- amorphous SiO2 with 4.1 Si-CH3 per nm², surface C atom (bonded to 3 H, and to N of the adsorbate; 0.5 Å above the adsorbate-free surface's top heavy atom) beside reacted NO (turned into CH3NO (with CH3 from the slab, on Si)), coverage 0.69 per nm²: HSE06 ΔSCF on r2SCAN+rVV10 geometries (remark: its lab check passed, but had no case like this; one small patch, and a learned potential made the glass; other products may be lower) binding energy Eb of the carbon 1s level with respect to the vacuum level of the surface without adsorbates (calibrated to one measured line) 291.08 eV
- wurtzite GaN, Ru(i) center, charge +1, spin 1/2, about Cs symmetry, nucleus: N with 4 Ga at 1.92 to 2.03 Å and 1 Ru at 2.50 Å, 2.5 Å from the atom with the most spin: r2SCAN on HSE06 geometries (remark: this charge is never the stable one) spin density integrated over the atom's Voronoi cell 0.132 electrons
- N on O's site in amorphous Ga-Zn oxide (Ga:Zn = 2:1), at an O site originally bonded to Ga at 1.83 Å, Ga at 1.84 Å, Zn at 2.02 Å: HSE06 (relaxed in HSE06) (remark: a learned potential made the glass; not checked against measurements, and a related check on crystals missed; one site in one model) donor level (+1/0) below Ec 1.96 eV, acceptor level (0/−1) below Ec 0.76 eV, transition level (+1/−1) above Ev 1.87 eV, donor level (+1/0) above Ev 1.27 eV, acceptor level (0/−1) above Ev 2.47 eV
- fluorinated wurtzite ZnO(10-10) slab, 11.9 F per nm², surface Zn atom (bonded to 2 F and O, and to Cl of the adsorbate; 1.2 Å below the adsorbate-free surface's top heavy atom) beside reacted TaCl5 (split into Cl4Ta (on F, O and Zn) and Cl (on Zn)), adsorbed at an areal density of 0.75/nm²: r2SCAN on r2SCAN+rVV10 geometries (remark: the surface is metastable, as it has a lower form; other products may be lower) ground-state q_Bader(Zn) 1.37 e, Bader atomic charge q(Zn) in the core-hole final state, hole charge counted 1.96 e
- β-Si3N4(0001) with 6.0 OH and 6.0 NH per nm², ordered monolayer of the aminosilane C15H35NOSi (O-H* + R-SiMe2(NMe2) → O-SiMe2R* + HNMe2, R = 11-hydroxyundecyl), 2 molecules per nm², 1 per cell: rev-vdW-DF2 (remark: this kind of calculation missed its lab check) d_SAM (top uncoated-surface atom to top adsorbate atom, excl. H) 7.7 Å
- pristine monoclinic HfO2(001), surface Hf atom (bonded to 5 O, and to O and F of the adsorbate; 1.2 Å below the adsorbate-free surface's top heavy atom) beside reacted hexafluoroacetylacetone (enol) (split into C5HF6O2 (on Hf and O) and H (on O)), adsorbed at an areal density of 0.95/nm²: HSE06 ΔSCF on r2SCAN+rVV10 geometries (remark: its lab check passed, but had no case like this; the surface is metastable, as it has a lower form; its calibration, in a metal, may not carry over; other products may be lower; less sure for a transition metal in a compound) binding energy Eb of the hafnium 4f7/2 level with respect to the vacuum level of the surface without adsorbates (calibrated to one measured line) 22.18 eV
- β-Ga2O3, nearest-neighbor N(O)–Li(Ga) pair, charge +3, at a 4-fold site of Ga and a 3-fold site of O, C1 symmetry, local vibrational mode: the 2nd highest of 3, mainly a stretch of O-N: DFT-r2SCAN (remark: its lab check passed, but had no case like this) wave number within the harmonic approximation 1267 cm^-1, harmonic LVM frequency (defect nitrogen as ¹⁵N instead of ¹⁴N) 1240 cm^-1, ¹⁸O-labelled mode wavenumber in the harmonic approximation (label replacing one ¹⁶O at 1.26 Å from the N of the defect) 1240 cm^-1
- gaseous PH2(hmds), name: (bis(trimethylsilyl)amino)phosphine: ωB97X-D3(BJ) zero-point energy EZP 6.804 eV